W₂CSi in Pmm2, no. 25
functional: rMS-RPBEl
formation enthalpy: 0.2 eV atom⁻¹

GaAl3P3Sb in Pmm2
functional: AM05
formation enthalpy: -0.3 eV atom⁻¹

Ti₂NbMg in P4/mmm, no. 123
functional: DFT (PBEsol)
formation enthalpy: 0.1 eV atom⁻¹

Ca₄H₅F₃ in P-43m, no. 215
functional: mBEEF
formation enthalpy: -2.0 eV atom⁻¹

In₄Al₂AsBi₅ in P3m1, no. 156
functional: DFT (PBEsol)
formation enthalpy: 0.1 eV atom⁻¹

Pb2ZnSSe2 in P3m1
functional: r2SCAN meta-GGA
formation enthalpy: -0.6 eV atom⁻¹

HfTi₂IrAu₂Al₃ in Amm2, no. 38
functional: r²SCAN+SOC
formation enthalpy: -0.8 eV atom⁻¹

GaAl₂PAs₂ in Immm, no. 71
functional: r²SCAN+SOC
formation enthalpy: -0.2 eV atom⁻¹

InGa₃TiSb₅ in R3m, no. 160
functional: WC
remark: doubtful: it includes the strain energy of another functional's geometry
formation enthalpy: 0.0 eV atom⁻¹

Hg4MgS5 in R3m
functional: DFT (PBEsol)
formation enthalpy: -0.4 eV atom⁻¹

Mg3Te2S in Cm
functional: rVV10
formation enthalpy: -1.0 eV atom⁻¹

Ir4In4AlB in C2/m
functional: r2SCAN meta-GGA
formation enthalpy: -0.4 eV atom⁻¹

InSnCu₄ in F-43m, no. 216
functional: optB88-vdW
formation enthalpy: 0.0 eV atom⁻¹

TlPbTeI in R3m, no. 160
functional: PET-OMAD-S (machine-learned potential)
formation enthalpy: -0.5 eV atom⁻¹

AlIn3P2Sb2 in Cm
functional: r2SCAN meta-GGA
formation enthalpy: -0.3 eV atom⁻¹

Ti2WRh in P4/mmm
functional: vdW-DF-cx
formation enthalpy: -0.5 eV atom⁻¹

Sc₂ZnAl₃ in R-3m, no. 166
functional: HSE06 hybrid DFT
remark: doubtful: it includes the strain energy of another functional's geometry
formation enthalpy: -0.5 eV atom⁻¹

SrCaZn₄Bi₄ in C2/m, no. 12
functional: rMS-RPBEl
remark: doubtful: it includes the strain energy of another functional's geometry
formation enthalpy: -0.3 eV atom⁻¹

GeAl2ZrO6 in P-3m1
functional: MACE-MPA-0 (machine-learned potential)
remark: doubtful: it relaxed to a cell whose proportions differ from the given one's by over 8%
formation enthalpy: -2.6 eV atom⁻¹

La2Ga2TeSe3 in Pm
functional: r²SCAN+SOC
formation enthalpy: -1.5 eV atom⁻¹

LuCuIn₃ in I4mm, no. 107
functional: MS-PBEl
remark: doubtful: it includes the strain energy of another functional's geometry
formation enthalpy: -0.2 eV atom⁻¹

MoCu₂ in P6/mmm, no. 191
functional: r2SCAN meta-GGA
formation enthalpy: 0.3 eV atom⁻¹

CsGeTlCl₆ in P312, no. 149
functional: PET-MAD-S 1.6+D3(BJ) (machine-learned potential)
formation enthalpy: -1.3 eV atom⁻¹

MgZnPbSnS4 in P2/m
functional: rSCAN
remark: doubtful: it includes the strain energy of another functional's geometry
formation enthalpy: -0.8 eV atom⁻¹